First-principles data

Formula  System  Functional  Remark  Quadrupole coupling C_Q of ⁶⁷Zn [MHz]
amorphous InGaZnO4  Zn atom (bonded to 5 O; 3.82 Å from the defect) at interstitial H (charge -1; as H on metal; nearest metals In at 1.9 Å, In at 1.9 Å, Ga at 2.8 Å, Ga at 2.8 Å and Zn at 3.2 Å)  HSE06 on r2SCAN geometries  such values missed their lab check; a learned potential made the glass; usually not the lowest form at this charge; includes a lasting rearrangement of the glass  18.5